Computed values

Pt9Cd2In (P-3m1) by HSEsol+SOC -> density of states within about 0.4 eV of the Fermi energy 0.637 states/eV per atom, energy relative to the composition-weighted average of Pt$_{3}$In and Pt$_{3}$Cd in their Pm$\bar{3}$m forms 5.677 meV per atom
CsCl-type cobalt monoaluminide by DFT (r2SCAN) -> density of states within about 0.4 eV of the Fermi energy 0.459 states/eV per atom, frequency of the highest optical mode at Γ in the computed cell 404.7 cm⁻¹
Ni$_{3}$Pb (I4/mmm) by DFT (PBEsol) -> density of states within about 0.4 eV of the Fermi energy 0.988 states/eV per atom, frequency of the highest optical mode at Γ in the computed cell 245.7 cm⁻¹
NbRh$_{2}$Sn (I4/mmm) by DFT (PBEsol) -> density of states within about 0.4 eV of the Fermi energy 0.653 states/eV per atom, frequency of the highest optical mode at Γ in the computed cell 250.9 cm⁻¹
Rh$_{3}$ZnGa$_{2}$ (P4/mmm) by DFT (PBEsol) -> density of states within about 0.4 eV of the Fermi energy 0.236 states/eV per atom
Sr$_{3}$Sc$_{2}$O$_{7}$ (I4/mmm) by r2SCAN+rVV10 -> density of states within about 0.4 eV of the Fermi energy 0.892 states/eV per atom
ZrTa2Rh9 (P-3m1), +1% uniaxial strain along [11-20] by r2SCAN+SOC -> density of states within about 0.4 eV of the Fermi energy 0.642 states/eV per atom
Ta$_{2}$AlC (Cm) by rev-vdW-DF2 -> density of states within about 0.4 eV of the Fermi energy 0.309 states/eV per atom
Ca$_{2}$CuAuZn$_{4}$Sn$_{2}$ (Amm2) by rev-vdW-DF2 -> density of states within about 0.4 eV of the Fermi energy 0.444 states/eV per atom, energy relative to the composition-weighted average of CaAuZn$_{2}$Sn and CaCuZn$_{2}$Sn in their I4mm forms -1.235 meV per atom
In$_{5}$GaP$_{4}$Bi$_{2}$ (P3m1) by DFT (r2SCAN) -> density of states within about 0.4 eV of the Fermi energy 0.125 states/eV per atom
YbCo2 (I41/amd) by HISS -> density of states within about 0.4 eV of the Fermi energy 0.436 states/eV per atom, spin polarization near E$_{F}$ -61.35 %, largest atomic spin magnetic moment 1.791 μ_B
Pd$_{3}$O$_{8}$ (R$\bar{3}$) by PBEsol+SOC -> density of states within about 0.4 eV of the Fermi energy 0.520 states/eV per atom
ZrNb$_{2}$ (Fmmm) by DFT (r2SCAN) -> density of states within about 0.4 eV of the Fermi energy 1.316 states/eV per atom, frequency of the highest optical mode at Γ in the computed cell 193.0 cm⁻¹
Cu$_{4}$Si (I4/m) by hybrid DFT (HSE06) -> density of states within about 0.4 eV of the Fermi energy 0.190 states/eV per atom
HfV$_{2}$Al$_{2}$In$_{2}$ (Imm2) by LAK -> density of states within about 0.4 eV of the Fermi energy 0.516 states/eV per atom
Mn$_{3}$SnAs (P$\bar{4}$m2) by hybrid DFT (HSE06) -> density of states within about 0.4 eV of the Fermi energy 0.345 states/eV per atom, largest atomic spin magnetic moment 4.555 μ_B
Zr$_{3}$Sc$_{3}$Ru$_{2}$Pd$_{4}$ (I4/mmm), -1.6% biaxial strain in the (110) plane by TM -> density of states within about 0.4 eV of the Fermi energy 0.692 states/eV per atom
Zr4CP3 (Pm-3m) by DFT (LDA) -> density of states within about 0.4 eV of the Fermi energy 0.407 states/eV per atom
MnGaSn (I4mm), +1% biaxial strain in the (001) plane by HISS -> density of states within about 0.4 eV of the Fermi energy 0.367 states/eV per atom, largest atomic spin magnetic moment 4.601 μ_B
Mg$_{3}$MoW$_{2}$Rh$_{6}$ (Cmmm) by DFT (r2SCAN) -> density of states within about 0.4 eV of the Fermi energy 0.568 states/eV per atom, frequency of the highest optical mode at Γ in the computed cell 337.7 cm⁻¹, energy relative to the composition-weighted average of MgWRh$_{2}$ and MgMoRh$_{2}$ in their P4/mmm forms -2.684 meV per atom
In5NAs4 (Imm2) by SCAN+rVV10 -> density of states within about 0.4 eV of the Fermi energy 0.042 states/eV per atom
SrCa$_{3}$Mg$_{6}$Ga$_{2}$ (R3m) by DFT (PBEsol) -> density of states within about 0.4 eV of the Fermi energy 0.633 states/eV per atom, shear modulus (VRH average) 21.25 GPa, Young's modulus E in the Hill approximation 52.68 GPa, frequency of the highest optical mode at Γ in the computed cell 302.8 cm⁻¹, energy relative to the composition-weighted average of Ca$_{2}$Mg$_{3}$Ga and Sr$_{2}$Mg$_{3}$Ga in their R$\bar{3}$m forms 2.425 meV per atom, Poisson's ratio (Hill) 0.240
Hf$_{2}$ZrPtSe$_{7}$Te (Pm) by rVV10 -> density of states within about 0.4 eV of the Fermi energy 0.182 states/eV per atom, energy relative to the composition-weighted average of Hf$_{2}$Zr$_{2}$Se$_{7}$Te and Hf$_{2}$Pt$_{2}$Se$_{7}$Te in their Pm forms 21.16 meV per atom
TaTi$_{3}$Co$_{2}$ (Fmm2) by DFT (r2SCAN) -> density of states within about 0.4 eV of the Fermi energy 1.205 states/eV per atom, frequency of the highest optical mode at Γ in the computed cell 298.4 cm⁻¹, energy relative to the composition-weighted average of Ta$_{2}$Co and Ti$_{2}$Co in their I4/mcm forms 22.80 meV per atom